Q: What does r²SCAN (VASP, on a learned potential's structure, cutoff ev: 450, mesh ang: 32) give for a Σ27(115) iridium grain boundary with boron segregated to interstitial position 1, sulfur to the spacious substitutional position and silicon to the tight one?
A: The segregation energy normalized by the number of defects is -1.69 eV and the GB energy is -0.37 J/m2.

Task: estimate the r²SCAN (VASP, on a learned potential's structure, coarse mesh) result for a Σ = 11 (113) CSL boundary in copper modeled in a 3-fold cell with one C atom in void 1 and another in void 3.
Answer: segregation energy normalized by the number of defects -0.7 eV and GB energy -0.34 J/m2

Q: What does r2SCAN give for Rh Σ11(113) with P_i at GB site 2?
A: The segregation energy normalized by the number of defects is -0.78 eV, the GB energy is -0.54 J/m2, the grain boundary expansion is 1.18 Å and the area-specific resistance is 0.615 fΩ m².

Task: estimate the r2SCAN result for a Σ9(114) grain boundary in Co, second form, with C in hole 1 and C in hole 3.
Answer: segregation energy normalized by the number of defects -0.8 eV, GB energy 0.19 J/m2, grain boundary expansion 0.328 Å and area-specific resistance 0.926 fΩ m²

Q: What does r2SCAN give for the Co Σ27(115) GB with P segregated to the small-volume substitutional site?
A: The segregation energy normalized by the number of defects is -0.66 eV and the grain boundary expansion is 0.803 Å.

Task: estimate the r²SCAN (our DFT code, on a learned potential's structure, coarse mesh) result for Mo Σ11(332) with S_i at GB site 2.
Answer: segregation energy normalized by the number of defects -2.39 eV

Task: estimate the HSE06 (our DFT code, on a learned potential's structure, coarse mesh) result for the W Σ9(114) grain boundary with O at interstitial site 1 (2× supercell).
Answer: segregation energy normalized by the number of defects -2.59 eV and GB energy 1.89 J/m2

Q: What does r²SCAN (our DFT code, on a learned potential's structure, mesh ang: 32) give for the W Σ13(320) GB with the atoms at its large-volume site and its small-volume site removed?
A: The segregation energy normalized by the number of defects is -1.89 eV and the GB energy is 3.977 J/m2.

Task: estimate the r²SCAN (our DFT code, on a learned potential's structure, grain ang: 15, mesh ang: 32, relaxed ang: 10) result for a Σ9(114) grain boundary in W, second form, with Cl for its roomy atom.
Answer: segregation energy normalized by the number of defects -2.36 eV

Q: What does PET-MAD (a learned potential) give for a Σ9(114) grain boundary in Cu, second form, with O in hole 1?
A: The segregation energy normalized by the number of defects is -0.96 eV, the GB energy is 0.17 J/m2 and the grain boundary expansion is 0.391 Å.

Q: What does r2SCAN give for the Σ9(221) molybdenum grain boundary containing an interstitial carbon impurity at position 1?
A: The segregation energy normalized by the number of defects is -1.98 eV, the GB energy is 1.21 J/m2, the grain boundary expansion is 0.343 Å and the area-specific resistance is 1.011 fΩ m².

Task: estimate the r2SCAN result for the H-decorated Co Σ9(114) grain boundary (GB variant 2, interstitial site 1).
Answer: segregation energy normalized by the number of defects -0.12 eV, GB energy 1.09 J/m2 and grain boundary expansion 0.200 Å

Task: estimate the LDA (VASP, on a learned potential's structure, mesh ang: 32) result for a Σ = 5 (310) boundary in molybdenum containing oxygen in interstitial void 3.
Answer: segregation energy normalized by the number of defects -2.24 eV and GB energy -0.53 J/m2

Task: estimate the r²SCAN (our DFT code, on a learned potential's structure, mesh ang: 32) result for the chlorine-substituted Σ5(210) grain boundary in iridium (roomy site).
Answer: segregation energy normalized by the number of defects -2.29 eV

Q: What does r²SCAN (our DFT code, on a learned potential's structure, mesh ang: 32) give for a Σ5 twist (100) grain boundary in W with C in hole 2?
A: The segregation energy normalized by the number of defects is -3.68 eV and the GB energy is 1.90 J/m2.

Q: What does r²SCAN (VASP, on a learned potential's structure, cutoff ev: 450, mesh ang: 32, semicore: True) give for a Σ11(332) grain boundary in Rh, second form, with S in hole 1, in a 2-fold cell?
A: The segregation energy normalized by the number of defects is -2.63 eV.

Task: estimate the LDA (VASP, on a learned potential's structure, mesh ang: 42) result for a Σ17(223) grain boundary in Ir with H in hole 2 and C in hole 3 and N for its roomy atom and P for its tight atom.
Answer: segregation energy normalized by the number of defects -1.02 eV

Task: estimate the LDA (Quantum ESPRESSO, on a learned potential's structure, mesh ang: 32) result for a (10-11) grain boundary in Ru with S for its tight atom.
Answer: segregation energy normalized by the number of defects -1.38 eV

Task: estimate the r²SCAN (VASP, on a learned potential's structure, grain ang: 16, mesh ang: 32, relaxed ang: 10) result for a (10-11) grain boundary in Ru with O for its tight atom.
Answer: segregation energy normalized by the number of defects -1.38 eV and GB energy -1.06 J/m2

Task: estimate the r²SCAN (VASP, on a learned potential's structure, cutoff ev: 450, mesh ang: 32, semicore: True) result for a (11-23) grain boundary in Ru with C in hole 2 and its roomy atom taken out and O for its tight atom.
Answer: segregation energy normalized by the number of defects -1.47 eV and GB energy 0.96 J/m2

Q: What does r2SCAN give for the Mo Σ3(111) grain boundary with N substituted at the loose site?
A: The segregation energy normalized by the number of defects is -2.21 eV, the GB energy is 0.0100 J/m2 and the grain boundary expansion is 0.401 Å.

Task: estimate the r2SCAN result for W Σ27(552) GB (form 2) + F_W (loose site) + H_W (tight site).
Answer: segregation energy normalized by the number of defects -0.78 eV, GB energy 2.27 J/m2, grain boundary expansion 0.869 Å and area-specific resistance 1.771 fΩ m²

Q: What does r²SCAN (our DFT code, on a learned potential's structure, grain ang: 14, mesh ang: 32, relaxed ang: 10) give for the O-doped Rh Σ7(123) grain boundary (interstitial site 2)?
A: The segregation energy normalized by the number of defects is -0.78 eV.

Task: estimate the r²SCAN (our DFT code, on a learned potential's structure, mesh ang: 32) result for a Σ = 19 (331) grain boundary in Rh with N inserted into cavity 1.
Answer: segregation energy normalized by the number of defects -0.94 eV and GB energy 0.32 J/m2

Q: What does r2SCAN give for the Ru (10-12) GB with a vacancy at the compressed site?
A: The segregation energy normalized by the number of defects is -2.11 eV, the GB energy is 1.651 J/m2, the grain boundary expansion is 0.324 Å and the area-specific resistance is 0.489 fΩ m².

Q: What does HSE06 (VASP, on a learned potential's structure, coarse mesh) give for a Σ9(114) molybdenum grain boundary with oxygen in interstice 1 and carbon in interstice 3?
A: The segregation energy normalized by the number of defects is -2.06 eV and the GB energy is -0.81 J/m2.

Q: What does HSE06 (VASP, on a learned potential's structure, coarse mesh) give for a (10-15) grain boundary in Ru with S in hole 3 and O for its roomy atom?
A: The segregation energy normalized by the number of defects is -1.43 eV.

Task: estimate the PET-MAD (a learned potential) result for a Σ13(320) grain boundary in Rh with S at interstitial site 1, Si at the roomy substitutional site and P at the tight substitutional site.
Answer: segregation energy normalized by the number of defects -1.27 eV, GB energy -0.91 J/m2 and grain boundary expansion 1.72 Å

Task: estimate the r2SCAN result for a Σ = 5 (210) copper grain boundary with sulfur segregated to both interstitial void 1 and the spacious substitutional site.
Answer: segregation energy normalized by the number of defects -1.42 eV and grain boundary expansion 2.88 Å

Task: estimate the r2SCAN result for a Σ = 19 (116) grain boundary in W with B inserted into cavity 2.
Answer: segregation energy normalized by the number of defects -3.92 eV, GB energy 0.73 J/m2, grain boundary expansion 0.416 Å and area-specific resistance 1.215 fΩ m²

Task: estimate the r²SCAN (our DFT code, on a learned potential's structure, mesh ang: 24) result for a Σ13(134) grain boundary in Ir with C at interstitial site 3, F at the roomy substitutional site and O at the tight substitutional site.
Answer: segregation energy normalized by the number of defects -1.33 eV and GB energy 0.2 J/m2

Q: What does LDA (Quantum ESPRESSO, on a learned potential's structure, mesh ang: 32) give for the H-decorated Σ11(113) Rh GB (interstitial positions 1 and 2 occupied)?
A: The segregation energy normalized by the number of defects is -0.14 eV and the GB energy is 0.2 J/m2.